formula, case, functional, remark, "m_loc(Cr), q = +5, PAW-sphere projection [μ_B]", "m_loc(Cr), q = +4, PAW-sphere projection [μ_B]", "m_loc(Cr), q = +3, PAW-sphere projection [μ_B]", "m_loc(Cr), q = +2, PAW-sphere projection [μ_B]", "m_loc(Cr), q = +1, PAW-sphere projection [μ_B]"
ζ-Nb₂O₅, Crᵢ, r2SCAN, a lower state may be missing, 1.06, 1.84, 2.52, 2.40, 2.26